Computed values

When CaClHO (#186) is calculated with r2SCAN+rVV10, the D_calc is 2.40 g/cc, the energy above the convex hull of competing phases is 28 meV per atom and the cohesive energy (E_coh) is 4.55 eV atom⁻¹.
We ran r²SCAN on BaCs2O6Os (#225) and found that its D_calc is 6.26 g/cc, its energy above the convex hull of competing phases is -19 meV per atom and its cohesive energy (E_coh) is 4.68 eV atom⁻¹.
When I3SnTl (#161) is calculated with r²SCAN, the D_calc is 5.12 g/cc, the energy above the convex hull of competing phases is 28 meV per atom and the cohesive energy (E_coh) is 2.42 eV atom⁻¹.
When CrF5K2O (#63) is calculated with r2SCAN+U, the D_calc is 2.97 g/cc.
When Br2Cl3CsPb2 (#15) is calculated with GGA-PBE, the D_calc is 4.93 g/cc, the energy above the convex hull of competing phases is 6 meV per atom and the cohesive energy (E_coh) is 3.04 eV atom⁻¹.
When Cl4CoCs (#2) is calculated with r2SCAN+rVV10, the D_calc is 3.65 g/cc and the cohesive energy (E_coh) is 3.28 eV atom⁻¹.
When ThPdSn (P63mc) is calculated with r²SCAN, the D_calc is 9.98 g/cc, the energy above the convex hull of competing phases is 44 meV per atom and the cohesive energy (E_coh) is 5.34 eV atom⁻¹.
We ran GGA-PBE on ScFeRh2 (P4/mmm) and found that its D_calc is 8.38 g/cc, its energy above the convex hull of competing phases is 70 meV per atom, its cohesive energy (E_coh) is 5.60 eV atom⁻¹ and its density of states at the Fermi energy is 0.52 per eV per atom.
When FFeO (#8) is calculated with r2SCAN+U, the D_calc is 4.53 g/cc and the energy above the convex hull of competing phases is 9 meV per atom. When FFeO (rutile, P42/mnm) is measured, the density is 4.56 g/cm³ (X-ray density, X-ray cell).
We ran r²SCAN on Co2SSe3Sn (#8) and found that its D_calc is 5.00 g/cc, its energy above the convex hull of competing phases is 43 meV per atom and its cohesive energy (E_coh) is 3.70 eV atom⁻¹.
When Sc2RuB6 (Pmma) is calculated with GGA-PBE, the D_calc is 4.92 g/cc, the energy above the convex hull of competing phases is -55 meV per atom, the cohesive energy (E_coh) is 6.59 eV atom⁻¹ and the density of states at the Fermi energy is 0.10 per eV per atom.
We ran r²SCAN on Ac4Cu3IrO12 (#12) and found that its D_calc is 9.76 g/cc, its cohesive energy (E_coh) is 5.61 eV atom⁻¹ and its density of states at the Fermi energy is 0.188 per eV per atom.